compound; space group; functional; result
CdAcSbO; P4/nmm, #129; r2SCAN; "main component Vzz of the EFG tensor at Ac 30.1 ×10²¹ V/m²; ηQ(Ac) 0.00; main component Vzz of the EFG tensor at Cd -2.53 ×10²¹ V/m²; ηQ(Cd) 0.00; main component Vzz of the EFG tensor at Sb 7.86 ×10²¹ V/m²; ηQ(Sb) 0.00"
BaSr(SeO3)2; R-3; r2SCAN; ΔEf -1.96 eV/atom